Calculations on ordered Ga0.5In0.5Sb (11-20) (#156) (8.8 Å slab) with SevenNet-0 (machine-learned potential) yield a surface energy of 0.3 J/m2.
Calculations on the (110) face of TaWMo intermetallic (#107) (6.7 Å slab) with PET-OMAD-S (machine-learned potential) yield a surface energy of 3.1 J/m2.
Calculations on tetragonal CsO2 (001) (17.9 Å slab) with MACE-MPA-0 (machine-learned potential) yield a surface energy of 0.2 J/m2.
Calculations on the (100) surface of GaAlO3 (Pmn21) (10.7 Å film) with MACE-MPA-0 (machine-learned potential) (remark: doubtful: the cells may differ in a second way, such as a distortion that only some of them made, so their differences needn't come from the stated change) yield a surface energy of 1.0 J/m2.
With DFT-PBEsol, we obtain for the (10-10) face of TaN (tantalum nitride) (#189) (12.0 Å slab) a surface energy of 3.0 J/m2.
Calculations on the (010) face of Zr2NiZnAl2 intermetallic (#12) (3.8 Å slab) with vdW-DF-C09 (remark: doubtful: it includes the strain energy of another functional's geometry) yield a surface energy of 2.1 J/m2.
Calculations on the (010) surface of Zr2GaSb (Amm2) (3.9 Å film) with PET-OMAD-S (machine-learned potential) yield a surface energy of 1.7 J/m2.
With DFT-r2SCAN, we obtain for the (111) face of LuGa3 intermetallic (#221) (12.0 Å slab) a surface energy of 1.0 J/m2.
Calculations on the (001) face of Ta4N5 (tantalum nitride) (#87) (6.4 Å slab) with PET-OMat-S (machine-learned potential) yield a surface energy of 1.1 J/m2.
With SevenNet-0+D3(BJ) (machine-learned potential), we obtain for the (10-10) face of Cs2ZrF6 (cesium zirconium fluoride) (#164) (21.4 Å slab) a surface energy of 0.3 J/m2.
With PET-OMat-S (machine-learned potential), we obtain for AlBN2 (010) (#8) (4.0 Å slab) a surface energy of 2.5 J/m2.
Calculations on the (11-20) face of PtAu intermetallic (#187) (9.7 Å slab) with MACE-MPA-0 (machine-learned potential) yield a surface energy of 1.3 J/m2.
Calculations on the (111) face of AuBi2 intermetallic (#225) (8.2 Å slab) with DFT-PBE yield a surface energy of 0.4 J/m2.
Calculations on the (010) surface of TaVO5 (P21/m) (9.3 Å film) with DFT-PBEsol yield a surface energy of 0.7 J/m2.
Calculations on B19 MoPt (100) (11.3 Å slab) with MEAM (force field) yield a surface energy of 2.3 J/m2.
With DFT-PBEsol, we obtain for the (110) surface of B2 NiAl (Pm-3m) (10.2 Å film) (remark: doubtful: it includes the strain energy of another functional's geometry) a surface energy of 1.8 J/m2.
Calculations on the (11-20) face of InAuNiSn intermetallic (#156) (4.1 Å slab) with DFT-PBE (remark: doubtful: it includes the strain energy of another functional's geometry) yield a surface energy of 0.8 J/m2.
Calculations on NiAs-type AlAs (11-20) (#194) (3.7 Å slab) with DFT-PBEsol yield a surface energy of 0.4 J/m2.
Calculations on the (11-20) face of CoAuIn4 intermetallic (#166) (4.5 Å slab) with DFT-r2SCAN (remark: doubtful: it includes the strain energy of another functional's geometry) yield a surface energy of 0.8 J/m2.
Calculations on fcc Cu (110) (5.0 Å slab) with DFT (LDA) (remark: doubtful: it includes the strain energy of another functional's geometry) yield a surface energy of 2.1 J/m2. Experimentally, Cu (Fm-3m) has a mean surface energy of 1.65 J/m² (solid-vapour).
With DFT-PBE, we obtain for the (100) surface of SrPd2As2 (I4/mmm) (8.9 Å film) a surface energy of 0.7 J/m2.
Calculations on the (11-20) face of CdInAlO4 (cadmium indium aluminum oxide) (#160) (6.6 Å slab) with PBE+D3 (remark: doubtful: it includes the strain energy of another functional's geometry) yield a surface energy of 1.0 J/m2.
With LDA (VWN), we obtain for the (100) surface of GaAl (Aem2) (18.3 Å film) (remark: doubtful: it includes the strain energy of another functional's geometry) a surface energy of 0.9 J/m2.
Calculations on the (11-20) surface of In2PSb (R3m) (6.6 Å film) with PET-OMat-S (machine-learned potential) yield a surface energy of 0.4 J/m2.
With DFT-PBEsol, we obtain for β-Cl4Th (110) (14.9 Å slab) a surface energy of 0.3 J/m2.
With DFT-PBEsol, we obtain for AlInN5Sc2Y (010) (#44) (9.2 Å slab) a surface energy of 1.0 J/m2.
Calculations on the (11-20) face of BaSrGa3Al intermetallic (#156) (8.8 Å slab) with DFT (LDA) (remark: doubtful: it includes the strain energy of another functional's geometry) yield a surface energy of 1.1 J/m2.
With DFT-PBEsol, we obtain for the (001) face of NbH (niobium hydride) (#139) (11.8 Å slab) a surface energy of 2.8 J/m2.
With MACE-MPA-0+D3(BJ) (machine-learned potential), we obtain for theta-Al2O3 (100) (11.6 Å slab) a surface energy of 1.0 J/m2. Experimentally, Al2O3 (phase not stated) has a mean surface energy of 0.905 J/m² (face).
With DFT-PBE, we obtain for beta-MoSi2 (0001) (#180) (4.4 Å slab) a surface energy of 2.0 J/m2.
Calculations on FeB-type SiTi (100) (#62) (12.9 Å slab) with DFT-PBEsol yield a surface energy of 2.6 J/m2.
With DFT-PBEsol, we obtain for L10 GaMn (110) (11.3 Å slab) a surface energy of 1.7 J/m2.